DFT results

r2SCAN+rVV10 predicts that SnS-type monolayer SnS (at +4% biaxial strain, relaxed from a polar start) (remark: not checked against measurements) has a σ_2D along the armchair direction (tensile > 0) of 1.07 N/m and a σ_2D along the zigzag direction (tensile > 0) of 1.98 N/m.